First-principles data

r2SCAN meta-GGA gives the (110) surface of Y2CuO4 in Cmce (film 12.3 angstroms in thickness) a specific surface energy of 1.7 J m-2.
DFT (PBEsol) predicts that the (010) surface of Au2Zn2Al in Cmc2_1 (film 13.7 angstroms in thickness) has a specific surface energy of 1.3 J m-2.
HSE06 hybrid DFT gives the (110) surface of BeSiSb2 in I-42d (film 8.2 angstroms in thickness) (remark: doubtful: it includes the strain energy of another functional's geometry) a specific surface energy of 0.8 J m-2.
DFT (PBEsol) gives the (110) surface of Pd8Si2P in C2/m (film 11.6 angstroms in thickness) a specific surface energy of 1.8 J m-2.
r2SCAN meta-GGA predicts that the (010) surface of Nb3As2P in Imm2 (film 10.2 angstroms in thickness) has a specific surface energy of 2.6 J m-2.
MACE-MPA-0 (machine-learned potential) gives the (110) surface of MoCr in Pm-3m (film 10.5 angstroms in thickness) a specific surface energy of 2.7 J m-2.
HSE06 hybrid DFT predicts that the (100) surface of Ti6Ni2N in C2/m (film 15.1 angstroms in thickness) (remark: doubtful: it includes the strain energy of another functional's geometry) has a specific surface energy of 2.5 J m-2.
DFT (PBEsol) gives the (010) surface of InAlBSb3 in Imm2 (8.3 Å film) a specific surface energy of 0.5 J m-2.